Computed values

DFT (PBE) run on NbO4Zr in P-4m2, In_Nb, doped at 1 in 4, biaxially strained by -2.4% in the (001) plane (remark: doubtful: it includes the strain energy of another functional's geometry) finished: ΔE_sub = 0.70 eV